Task: estimate the hybrid DFT (HSE06) result for N incorporated on the O sublattice (N_O) in monoclinic zirconia (charge +2, spin 1/2, on the O site with 3 Zr at a mean 2.09 Å, about C1 symmetry, nucleus: Zr with 7 O at 2.07 to 2.30 Å, 3.13 Å from the atom with the most spin) (remark: the isotropic part is numerically unsure by about 3 MHz; the isotropic part lacks core polarization).
Answer: isotropic ⁹¹Zr hyperfine coupling a -12.5 MHz

Q: What does DFT (r2SCAN) give for an O atom (bonded to 2 In and 1 Ga; 1.70 Å from the defect) at an O vacancy holding two H (charge +2; as one H on metal and a hydroxyl; the missing O was bonded to 1 In and 2 Ga; nearest metals Ga at 1.7 Å, Ga at 2.2 Å, In at 2.4 Å, In at 3.2 Å and Ga at 3.4 Å) in amorphous In-Ga oxide (In:Ga = 3:1) (remark: such values missed their lab check; a learned potential made the glass; includes a lasting rearrangement of the glass; the sign means little, as η is near 1)?
A: The quadrupole coupling C_Q of ¹⁷O is -2.42 MHz and the field-gradient asymmetry η is 0.98.